Calculated properties

With GGA-PBEsol, we obtain for monoclinic HgMg₃S₂Te₂ in Cm an average distance from the Mg site to its first coordination shell of 2.559 Å.

Calculations on monoclinic Ba₄Mg₂BiAsSb₂ in Pm with r²SCAN yield an average distance from the Mg site to its first coordination shell of 3.125 Å.

Calculations on monoclinic K₂MgZnSTe₂ in Cm with r²SCAN yield an average distance from the Mg site to its first coordination shell of 2.367 Å.